Computed values

At the r2SCAN level, an atomically thin sheet of CrPS$_3$Te [C2/m, monoclinic] (1 layer) shows a hole effective mass (harmonic mean over directions) of 1.620 mₑ and a highest spin moment of any atom of 2.889 Bohr magnetons.
At the rVV10 level, Sb$_4$TeSe$_3$Br$_4$ [P3m1, trigonal] shows a hole effective mass (harmonic mean over directions) of 0.577 mₑ, a G$_{Hill}$ of 13.56 GPa, an E$_{VRH}$ of 34.79 GPa, a single-crystal elastic constant C11 of 57.81 GPa, a single-crystal elastic constant C12 of 18.69 GPa and a single-crystal elastic constant C13 of 16.33 GPa.